DFT results

formula & space group & case & functional & remark & highest zone-center phonon [cm⁻¹] \\
\hline
ZrRhPdAg & Pmmm & - & HSE06 & without LO-TO splitting & 216 \\
A15 Ti$_3$Pd & - & - & MACE-MPA-0 (machine-learned potential) & without LO-TO splitting & 292 \\
L12 TiPd$_3$ & - & +0.75% (111) biaxial strain & HSE06 & without LO-TO splitting & 217 \\
ZnB2GeO6 & R-3 & - & MACE-MPA-0 (machine-learned potential) & without LO-TO splitting & 1190 \\
Cu3AsTe4 & I-42m & +1% uniaxial strain along [100] & r²SCAN & without LO-TO splitting & 192 \\
Pd2InF8 & C2/m & -1% uniaxial strain along [010] & r²SCAN & without LO-TO splitting & 603 \\
Na$_5$CuSbAs & R3m & - & PET-MAD-S 1.6 (machine-learned potential) & without LO-TO splitting & 283 \\
SbRh3 & Pm-3m & -1.2% biaxial strain in the (001) plane & PET-OMat-S (machine-learned potential) & without LO-TO splitting & 226 \\
LiYAuAl & F-43m & - & PET-OMat-S (machine-learned potential) & without LO-TO splitting & 326 \\
Ca2HFCl2 & P-4m2 & - & r²SCAN & without LO-TO splitting & 965 \\
LaGa3Al & I4mm & - & PBEsol & without LO-TO splitting & 332 \\
Mg$_3$Al$_3$Sb$_3$SO$_2$ & Cm & - & r²SCAN & doubtful: the cell's symmetry or starting geometry may have kept it from a lower structure; without LO-TO splitting & 620 \\
ScAu$_4$Sn & P6/mmm & - & HSE06 & without LO-TO splitting & 235 \\
Sr$_2$CdO$_3$ & I4/mmm & under 8 GPa & PBEsol & without LO-TO splitting & 514 \\
NaAgTe & P63/mmc & - & PBEsol & without LO-TO splitting & 167 \\
YSc$_2$GaC & P4/mmm & - & PBEsol & without LO-TO splitting & 461 \\